Calculated properties

r2SCAN + spin-orbit coupling gives Sc2SnS4 (Cmcm) a valence-band spin-splitting energy of 0.00 meV, a valence-band spin-splitting coefficient α of 0.00 eV Å, a conduction-electron spin splitting of 0.00 meV and a conduction-band spin-splitting constant α of 0.00 eV Å.
r2SCAN+rVV10 predicts that InLaPo2 (Amm2, No. 38) has a Bader partial charge averaged over La sites of 1.56 e, a Bader partial charge averaged over In sites of 0.24 e and a Bader partial charge averaged over Po sites of -0.90 e.